Simulation summary

crystal & symmetry & functional & remark & magnetic moment [μB/atom] \\
\hline
FePt$_5$P (iron platinum phosphide) & P4/mmm, no. 123 & DFT (r2SCAN) & - & 0.0 \\
MgFeCrO$_4$ (magnesium iron chromium oxide) & Imma, no. 74 & r2SCAN+U & - & 0.3 \\
PrOs$_2$Si$_2$ (praseodymium osmium silicide) & I4/mmm, no. 139 & DFT (PBE) & 4f moments left out & 0.0 \\
Sr2CaMgSi2 & Pccm & DFT (r2SCAN) & - & 0.0 \\